DFT results

Task: estimate the r2SCAN result for InAl<sub>3</sub>As<sub>4</sub> (P-43m, cubic).
Answer: atomic volume 24.1 Å^3/atom

Task: estimate the LDA result for the (010) surface of MgZnO2 (Cm) (6.6 Å film).
Answer: electron affinity 3.53 eV

Task: estimate the LDA result for a neutral Cd interstitial in Pd5CdAs (P4/mmm) (28-atom cell, from the pure elements) (remark: doubtful: it includes the strain energy of another functional's geometry).
Answer: formation energy -0.41 eV

Task: estimate the PBEsol result for a neutral Ar<sub>i</sub> center in Ba<sub>2</sub>FeNbO<sub>6</sub> (P4/mmm, tetragonal) (periodic cell with 30 atoms) (remark: not the ground state).
Answer: maximum atomic displacement in the host lattice 0.756 Å

Q: What does PBEsol give for Hf substituting for Sc (site 1 of 2) in Sc2InAlO6 (R3) (1 in 8)?
A: The cell length a is 5.262 Å, the unit-cell edge length c is 14.08 Å, the ⟨d⟩ from the doped site to its 6 NNs is 2.076 Å and the volume change per atom is 1.713 %.

Q: What does PET-OMat-S+D3(BJ) (machine-learned potential) give for a sheet of CaH<sub>2</sub>O<sub>2</sub> (P-3m1, trigonal) (N = 3 layers)?
A: The cleavage energy E<sub>cl</sub> is 0.61 J/m2.

Q: What does PBEsol give for the Sc<sub>3</sub>InN<sub>4</sub> (0 1 0) surface (C2/m, monoclinic) (slab thickness = 8.0 Å)?
A: The electron affinity is 3.41 eV.

Q: What does PBE give for the FeCoB (0 1 0) surface (Pbcm, orthorhombic) (slab thickness = 7.5 Å)?
A: The mean nearest-neighbour (NN) spacing is 2.038 Å, the slab thickness between the outermost nuclei is 6.537 Å and the minimum distance between any two atoms is 1.857 Å.

Task: estimate the r2SCAN result for a neutral Vac<sub>Zr</sub> center (site 2 of 2) in HfZr<sub>2</sub>TiSi<sub>8</sub> (Cm, monoclinic) (periodic cell with 36 atoms).
Answer: N(E) within ~0.4 eV of E<sub>F</sub> 0.225 states/eV per atom

Q: What does LDA give for a Ge<sub>Al</sub> center (4-fold site) in Pt<sub>3</sub>Al<sub>7</sub> (Im-3m, cubic) (x_Ge = 7.14%)?
A: The cell length a is 8.690 Å, the ⟨d⟩ from the doped site to its 4 NNs is 2.576 Å and the volume change per atom is 0.305 %.

Q: What does PBEsol give for the W<sub>3</sub>Ge<sub>2</sub>Si<sub>4</sub> (1 0 0) surface (C2/m, monoclinic) (slab thickness = 17.9 Å)?
A: The N(E) within ~0.2 eV of E<sub>F</sub> is 0.277 states/eV per atom.

Q: What does PBE+D3(BJ) give for Sn substituting for Sb (site 3 of 4) in Al3AsSb2 (P3m1) (1 in 12) (remark: doubtful: it includes the strain energy of another functional's geometry)?
A: The substitution energy E<sub>sub</sub> is 1.02 eV.